An H atom (neighbours Ga at 1.69 Å (which has 3 O), Ga at 1.82 Å (2 O); nearest O at 2.59 and 2.74 Å) at an O vacancy holding one H (charge -1; as H on metal; the missing O was bonded to 2 Ga and 1 Zn; nearest metals Ga at 1.7 Å, Ga at 1.8 Å, Zn at 3.1 Å, Zn at 3.3 Å and In at 3.4 Å) in amorphous InGaZnO4 of low density (5.24 g/cm³) was studied in r²SCAN (remark: such values missed their lab check, which had only other elements; a learned potential made the glass; metals trap two of the electrons, and in HSE06 such forms are almost never as stable as charge +1), where its ²H NMR quadrupolar coupling parameter C_Q equals 0.056 MHz and its EFG tensor asymmetry equals 0.37. Within r²SCAN, an H atom (of a hydroxyl; nearest O at 0.978 and 2.06 Å; its O has Zn at 1.97 Å (which has 4 O), Ga at 2.07 Å (5 O), Ga at 2.11 Å (5 O)) at an O vacancy holding two H (charge +2; as one H on metal and a hydroxyl; the missing O was bonded to 1 In and 3 Zn; nearest metals In at 2.0 Å, Zn at 2.1 Å, Zn at 2.3 Å, Zn at 2.8 Å and Zn at 3.1 Å) in amorphous indium gallium zinc oxide with an atomic ratio of In:Ga:Zn = 3:1:1 (remark: such values missed their lab check, which had only other elements; a learned potential made the glass) is found to have a ²H NMR quadrupolar coupling parameter C_Q of 0.260 MHz and an EFG tensor asymmetry of 0.02.